Calculations on amorphous Al3Ni (melt-quenched) with DFT-PBEsol (remark: not fully relaxed; a learned potential made the glass) yield a min. Ni–Ni NN distance of 2.38 Å, a minimum Ni–Al interatomic distance of 2.27 Å and a min. Al–Al NN distance of 2.51 Å.